First-principles data

| formula | symmetry | case | method | result |
|---|---|---|---|---|
| VMo3Ga2C2 | No. 156 | (11-20) surface, 6.0 Å thin film | r²SCAN | workfunction 3.9 eV |
| Hg2ZnO3 | No. 36 | (100) surface, 5.3 Å thin film | HISS | CBM depth below vacuum 3.0 eV |
| WReSe4 | No. 59 | ultrathin sheet, layer number N = 1 | HSE06+D3(BJ) | workfunction 4.4 eV |
| Sr4Pd8InGa3 | Fmm2 | - | GGA-PBEsol | computed E_gap 0.0 eV |
| MgEr2 | No. 139 | - | HISS | computed E_gap 0.0 eV |
| Zr2TiO6 | No. 136 | (100) surface, 7.1 Å thin film | GGA-PBEsol | ionisation energy 7.5 eV |
| L12 Pt3Sn | Pm-3m | Re substituting for Sn, 1 in 8 | OFR2 | density of states within about 0.4 eV of the Fermi energy 0.500 states/eV per atom; electron spin polarization in an energy window around E_F 9.58 %; largest atomic spin magnetic moment 1.381 μ_B |
| SrAg2SiTe4 | I222 | Ga substituting for Si, 1 in 4 | r²SCAN | a-axis lattice constant 7.541 Å; b-axis length 7.691 Å; lattice constant c 8.495 Å; mean distance between the dopant and its 4 nearest neighbours 2.604 Å; relative variation of the volume per atom -0.715 % |